DFT results

Formula; Space group; System; Functional; Strain energy [meV atom⁻¹]; Mean in-plane stress (negative in compression) [GPa]
SiGe; Fmmm; -1.5% biaxial strain in the (001) plane, other dimensions held; AM05; 5.781; -2.788